Calculated properties

LaCrTe3 in Pnma by r²SCAN+rVV10 => elastic constant (C44) 38.5 GPa, elastic constant (C55) 33.7 GPa, elastic constant (C66) 47.0 GPa
19H-SiC by HSE06 => calculated least direct gap 4.10 eV, calculated band gap with spin-orbit coupling 2.87 eV [experiment: SiC (cubic, F-43m): smallest direct gap = 6.0 eV (300 K); SiC (α (wurtzite), P63mc): band gap = 3.3 eV (indirect)]
Eu2InSbO7 in No. 74 by r²SCAN shifted to the HSE06 gap => refractive index at long wavelengths 2.00, electronic permittivity 4.01, refractive index at 589 nm 2.08, birefringence at long wavelengths 0.010, birefringence at 589 nm 0.018, onset of direct absorption at 1 per μm 2.80 eV
CuIr2Te4 in No. 227 by r²SCAN => colour CIELAB (L*) 71, colour CIELAB (a*) 2, colour CIELAB (b*) -5, colour CIELAB (C*) 5